Computed values

[r²SCAN] Na2Ta3N4 in P63/mmc (remark: the magnetic order is undecided): maximum magnetic moment on an individual atom = 0.12 μ_B, μ_0M = 0.10 T, absolute spin polarisation at the Fermi level = 56 %
[r²SCAN] monoclinic Ag3AuRu2(SO4)6 in C2/m (remark: the magnetic order is undecided): maximum magnetic moment on an individual atom = 0.86 μ_B, μ_0M = 0.10 T, absolute spin polarisation at the Fermi level = 100 %, energetic preference for ferromagnetism over the lowest-lying alternative ordering = -1 meV per magnetic atom
[r²SCAN] CrSn3Ge3Te7 in R3: maximum magnetic moment on an individual atom = 3.86 μ_B, μ_0M = 0.12 T, absolute spin polarisation at the Fermi level = 100 %, energetic preference for ferromagnetism over the lowest-lying alternative ordering = 44 meV per magnetic atom
[r²SCAN] monoclinic Sr2CoTaO6 in Cm: maximum magnetic moment on an individual atom = 2.81 μ_B, μ_0M = 0.00 T
[GGA-PBEsol] rhombohedral RbSc8Cl8 in R-3m (remark: the magnetic order is undecided): maximum magnetic moment on an individual atom = 0.25 μ_B, μ_0M = 0.11 T, absolute spin polarisation at the Fermi level = 76 %, energetic preference for ferromagnetism over the lowest-lying alternative ordering = 0.0 meV per magnetic atom
[HSE] cubic Mn7O8 in Fm-3m (remark: the magnetic order is undecided): maximum magnetic moment on an individual atom = 4.25 μ_B, μ_0M = 0.21 T, energetic preference for ferromagnetism over the lowest-lying alternative ordering = -68 meV per magnetic atom
[r²SCAN] Cu2CoGe in Pmmn: maximum magnetic moment on an individual atom = 1.33 μ_B, μ_0M = 0.00 T, absolute spin polarisation at the Fermi level = 0.00 %, energetic preference for ferromagnetism over the lowest-lying alternative ordering = -26 meV per magnetic atom
[r2SCAN0] tetragonal LiCa7Te8F48 in I4mm (remark: the magnetic order is undecided): maximum magnetic moment on an individual atom = 0.19 μ_B, μ_0M = 0.01 T
[r²SCAN] orthorhombic Zr36ReAl17C18 in Amm2 (remark: the magnetic order is undecided): maximum magnetic moment on an individual atom = 0.06 μ_B, μ_0M = 0.01 T, absolute spin polarisation at the Fermi level = 4 %
[r2SCAN+U] rhombohedral MgNi4O8 in R-3m: maximum magnetic moment on an individual atom = 1.70 μ_B, μ_0M = 0.00 T, energetic preference for ferromagnetism over the lowest-lying alternative ordering = -5 meV per magnetic atom
[r²SCAN] cubic W3FeRu2C in Fd-3m: maximum magnetic moment on an individual atom = 2.68 μ_B, μ_0M = 0.33 T, absolute spin polarisation at the Fermi level = 5 %, energetic preference for ferromagnetism over the lowest-lying alternative ordering = 26.6 meV per magnetic atom
[GGA-PBEsol] hexagonal Fe6Co3Sn7Ge2 in P6/mmm: maximum magnetic moment on an individual atom = 1.53 μ_B, μ_0M = 0.00 T, absolute spin polarisation at the Fermi level = 0.00 %, energetic preference for ferromagnetism over the lowest-lying alternative ordering = -9 meV per magnetic atom
[r²SCAN] tetragonal HfZrOsAu2 in I4mm (remark: the magnetic order is undecided): maximum magnetic moment on an individual atom = 0.31 μ_B, μ_0M = 0.02 T, absolute spin polarisation at the Fermi level = 25 %, energetic preference for ferromagnetism over the lowest-lying alternative ordering = 1 meV per magnetic atom
[r²SCAN] tetragonal BaMn4FeGe2Sb in P4/nmm (remark: the magnetic order is undecided): maximum magnetic moment on an individual atom = 4.09 μ_B, μ_0M = 0.58 T, absolute spin polarisation at the Fermi level = 50 %, energetic preference for ferromagnetism over the lowest-lying alternative ordering = -71 meV per magnetic atom
[r²SCAN] orthorhombic Nb3Co2NiSi3 in Pnma (remark: the magnetic order is undecided): maximum magnetic moment on an individual atom = 0.23 μ_B, μ_0M = 0.05 T, absolute spin polarisation at the Fermi level = 30 %, energetic preference for ferromagnetism over the lowest-lying alternative ordering = 1 meV per magnetic atom
[r2SCAN+rVV10] orthorhombic CoNiGeAs in Pmn21: maximum magnetic moment on an individual atom = 0.62 μ_B, μ_0M = 0.14 T, absolute spin polarisation at the Fermi level = 45 %, energetic preference for ferromagnetism over the lowest-lying alternative ordering = 12 meV per magnetic atom